Computed values

We ran PBEsol ΔSCF on r2SCAN+rVV10 geometries on a Br atom (in Br2HHfO; bonded to Hf, and to Hf of the surface) of the adsorbed product of the step O-HfBr3* + H2O → O-HfBr2(OH)* + HBr (earlier: HfBr4 binds at O-H and loses Br as HBr) on hydroxyl-covered monoclinic HfO₂(-111) with OH densities of 2.3 nm⁻² (terminal) and 2.3 nm⁻² (bridging) (surface coverage 0.76 nm⁻²) (remark: its lab check passed, but had no case like this; the product may have lower forms) and found that its BE(Br 3d5/2) relative to E_vac of the surface prior to adsorption (single-line experimental calibration) is 73.93 eV.
When a Br atom (bonded to Ti, and to Al of the surface; Br-Ti 2.77 Å, Br-surface Al 2.39 Å; one of 2 alike) of intact adsorbed TiBr4 on bare alpha-Al₂O₃ (0001) (surface coverage 0.73 nm⁻²) is calculated with HSE06 ΔSCF on r2SCAN+rVV10 geometries (remark: its lab check passed, but had no case like this; partly dissociated, with a bond stretched by over 18%), the BE(Br 3d5/2) relative to E_vac of the surface prior to adsorption (single-line experimental calibration) is 74.40 eV.
When an added Br atom (bonded to 1 Si at 2.19 Å; 1.0 Å into the amorphous SiO2 from the interface) at a Si dangling bond (backed by two N and one O) with added Br (charge 0; 0.2 Å into the amorphous SiO2 from the interface) in a stack of SiO₂ film on Si₃N₄ is calculated with PBEsol ΔSCF on HSE06 geometries (remark: atoms' shifts narrowly missed their lab check; one small model of the interface), the Br 3d5/2 core-level binding energy referenced to the a-Si₃N₄ VBM (calibrated against one experimental line) is 68.70 eV.
When a Br atom (bonded to Ta of the surface; accepting an H bond from O) of reacted HBr (split into Br (on Ta) and H (on O)) on a-Ta₂O₅ (4.7 OH/nm²) (surface coverage 0.79 nm⁻²) is calculated with r2SCAN ΔSCF on r2SCAN+rVV10 geometries (remark: its lab check passed, but had no case like this; one small patch, and a learned potential made the glass; the surface is metastable, as it has a lower form; other products may be lower), the BE(Br 3d5/2) relative to E_vac of the surface prior to adsorption (single-line experimental calibration) is 73.14 eV.
We ran RPBE ΔSCF on r2SCAN+rVV10 geometries on a Br atom (bonded to Ti of the surface; one of 2 alike) of reacted Br2 (split into 2 × Br (on Ti)) on pristine (001) facet of C54-type TiSi₂ (surface coverage 0.64 nm⁻²) (remark: its lab check passed, but had no case like this; the thin slab distorts; the surface is metastable, as it has a lower form; other products may be lower) and found that its Br 3d5/2 core-level binding energy relative to E_F (calibrated against one experimental peak) is 68.51 eV.